DFT results

Calculations on BiMgCo3O8 in R-3m with r²SCAN+U yield an averaged Bi self-IFC of 325 N/m, an averaged Mg self-IFC of 170 N/m, an averaged Co self-IFC of 536 N/m and an averaged O self-IFC of 248 N/m.